Calculated properties

We ran PBEsol on r2SCAN+rVV10 geometries on rutile-type TiO2 with 1 Zn and 1 W substituted on the Ti sublattice per 16-formula-unit cell (lowest arrangement found, stress-free, space group Fmm2, the ideal rutile cell's axes a ≤ b) (remark: not checked against measurements) and found that its mean Ti Born charge Z* parallel to a is 6.21 e, its average Z*bb(Ti) is 6.21 e, its average Born effective charge of Ti along the c axis is 7.46 e, its mean W Born charge Z* parallel to a is 8.73 e, its average Z*bb(W) is 8.73 e and its average Born effective charge of W along the c axis is 8.55 e.
We ran PBEsol on r2SCAN+rVV10 geometries on K/Ta co-doped perovskite CaTiO3 (2 K_Ca + 2 Ta_Ti per 8 f.u.) (one quasi-random cell, stress-free, space group Cc, pseudocubic axes a ≤ b ≤ c) (remark: not checked against measurements) and found that its mean Ti Born charge Z* parallel to a is 6.78 e, its average Z*bb(Ti) is 6.78 e, its average Born effective charge of Ti along the c axis is 6.03 e, its mean Ta Born charge Z* parallel to a is 7.81 e, its average Z*bb(Ta) is 7.81 e and its average Born effective charge of Ta along the c axis is 7.30 e.
We ran PBEsol on r2SCAN+rVV10 geometries on the 16-formula-unit anatase TiO2 cell containing 1 B_Ti and 1 F_O (lowest arrangement found, stress-free, space group P1, the ideal anatase cell's axes a ≤ b) (remark: not checked against measurements) and found that its mean Ti Born charge Z* parallel to a is 6.29 e, its average Z*bb(Ti) is 6.16 e, its average Born effective charge of Ti along the c axis is 5.65 e, its mean B Born charge Z* parallel to a is 2.99 e, its average Z*bb(B) is 2.34 e and its average Born effective charge of B along the c axis is 3.00 e.
When rutile-type TiO2 with 1 Er and 1 Ta substituted on the Ti sublattice per 16-formula-unit cell (lowest arrangement found, stress-free, space group Cm, the ideal rutile cell's axes a ≤ b) is calculated with PBEsol on r2SCAN+rVV10 geometries (remark: not checked against measurements; the rutile cell can't hold a distortion that may lower it), the mean Ti Born charge Z* parallel to a is 6.14 e, the average Z*bb(Ti) is 6.14 e, the average Born effective charge of Ti along the c axis is 7.40 e, the mean Er Born charge Z* parallel to a is 4.48 e, the average Z*bb(Er) is 4.48 e and the average Born effective charge of Er along the c axis is 5.00 e.
When K/Nb co-doped perovskite BaTiO3 (1 K_Ba + 1 Nb_Ti per 8 f.u.) (one quasi-random cell, stress-free, space group Cm, pseudocubic axes a ≤ b ≤ c) is calculated with PBEsol on r2SCAN+rVV10 geometries (remark: not checked against measurements), the mean Ti Born charge Z* parallel to a is 6.24 e, the average Z*bb(Ti) is 6.24 e, the average Born effective charge of Ti along the c axis is 6.17 e, the mean Nb Born charge Z* parallel to a is 8.00 e, the average Z*bb(Nb) is 8.00 e and the average Born effective charge of Nb along the c axis is 7.77 e.
We ran PBEsol on r2SCAN+rVV10 geometries on a perovskite cell of 8 CaTiO3 units with co-substitution of 2 Ca by Ba and 2 Ti by Zr (one quasi-random cell, stress-free, space group Cc, pseudocubic axes a ≤ b ≤ c) (remark: not checked against measurements) and found that its mean Ti Born charge Z* parallel to a is 6.21 e, its average Z*bb(Ti) is 6.21 e, its average Born effective charge of Ti along the c axis is 5.41 e, its mean Zr Born charge Z* parallel to a is 6.34 e, its average Z*bb(Zr) is 6.34 e and its average Born effective charge of Zr along the c axis is 5.88 e.